Formula & Space group & Functional & Spectral reflectance R(λ) at 450 nm [%] & Spectral reflectance R(λ) at 550 nm [%] & Spectral reflectance R(λ) at 633 nm [%] & Spectral reflectance R(λ) at 650 nm [%] \\
\hline
HfFe4Sn & F-43m & r²SCAN & 52 & 58 & 61 & 61 \\